Computed values

1. gas-phase reaction between PtF₆ and CH₃ yielding PtF₅ and CH₃F by abstraction: ωB97X-D3(BJ) Pt-F distance (reacting bond in the first reactant) 1.82 Å, Pt-F Mayer bond order (reacting bond in the first reactant) 0.93, Hirshfeld charge on the Pt in the first reactant 1.05 e
2. amorphous SiO₂ with 4.1 OH groups/nm², O atom (in a molecule with no bond to the surface; bonded to H and C; donating an H bond to O) of intact adsorbed EtCOOH, coverage 0.69 per nm²: r2SCAN ΔSCF on r2SCAN+rVV10 geometries (remark: not checked against measurements; one small patch, and a learned potential made the glass; the surface is metastable, as it has a lower form) core-level O 1s binding-energy shift (relative to O bonded to H and C in gaseous EtCOOH) -0.81 eV, initial-state part of the O 1s shift (relative to O bonded to H and C in gaseous EtCOOH) 0.20 eV, final-state (screening) part of the O 1s shift (relative to O bonded to H and C in gaseous EtCOOH) -1.01 eV